{"compound": "ordered In0.6Al0.4As0.8Sb0.2", "space_group": "R3m, no. 160", "system": "on the lattice of In3Al2P4Sb", "method": "r2SCAN meta-GGA", "calculated band gap [eV]": 0.90}
{"compound": "Ru3Ni2Co2", "space_group": "R-3m, no. 166", "method": "PBEsol+DMFT", "maximum PM-phase persistent d-shell moment [Bohr magnetons]": 0.734, "max. instantaneous d moment [Bohr magnetons]": 1.626, "mass enhancement m*/m": 1.943}